Calculated properties

| formula | space group | case | theory | result |
|---|---|---|---|---|
| LaRhSi | P4/nmm | - | SevenNet-0 (machine-learned potential) | lowest zone-centre optic mode frequency (negative when imaginary) 59.80 cm⁻¹ |
| Zr4TiAg | P4/mmm | - | DFT-PBEsol | lowest zone-centre optic mode frequency (negative when imaginary) 65.31 cm⁻¹; ab-plane electron-phonon resistivity at 300 K 73.46 μΩ-cm; c-axis resistivity due to electron-phonon scattering at 300 K 154.2 μΩ-cm; λe-ph 1.103; electronic mean free path at T = 300 K 1.804 nm |
| trigonal V2Ni | P-3m1 | - | DFT-PBEsol | lowest zone-centre optic mode frequency (negative when imaginary) 128.8 cm⁻¹ |
| orthorhombic PtSi | - | -1.5% biaxial strain in the (100) plane | DFT-r2SCAN | lowest zone-centre optic mode frequency (negative when imaginary) -26.15 cm⁻¹ |
| tetragonal CdZn2SeTe2 | I-4m2 | - | PET-OMAD-S (machine-learned potential) | lowest zone-centre optic mode frequency (negative when imaginary) 43.09 cm⁻¹ |
| CsB3S5 | P1 | - | DFT-PBEsol | lowest zone-centre optic mode frequency (negative when imaginary) 52.69 cm⁻¹; direction-averaged optical dielectric constant 4.209; long-wavelength refractive index n∞ averaged over polarisation directions 2.051 |
| monoclinic Ag2CO3 | - | +1.5% biaxial strain in the (010) plane | DFT-PBEsol | lowest zone-centre optic mode frequency (negative when imaginary) 14.14 cm⁻¹ |
| Ga5NAs4 | I-4m2 | - | DFT-PBEsol | lowest zone-centre optic mode frequency (negative when imaginary) 56.38 cm⁻¹ |
| orthorhombic ordered In0.75Al0.25Sb0.25As0.75 | Pmm2 | - | DFT-PBEsol | lowest zone-centre optic mode frequency (negative when imaginary) 48.25 cm⁻¹ |
| trigonal CsCu3S2 | P-3m1 | - | DFT-r2SCAN | lowest zone-centre optic mode frequency (negative when imaginary) 62.86 cm⁻¹; average lattice thermal conductivity at 300 K 1.418 W/m-K; κ_lat ⊥ c at 300 K 1.601 W/m-K; lattice thermal conductivity κL along c at 300 K 1.051 W/m-K; mean κ_lat of the monoisotopic crystal at T = 300 K 1.421 W/m-K |
| SrCa2SSe2 | Immm | -3.6% biaxial strain in the (001) plane, other dimensions held | PET-MAD-S 1.6 (machine-learned potential) | lowest zone-centre optic mode frequency (negative when imaginary) 111.4 cm⁻¹ |
| trigonal LaCu2InO4 | P-3m1 | - | DFT (LDA) | lowest zone-centre optic mode frequency (negative when imaginary) 30.99 cm⁻¹ |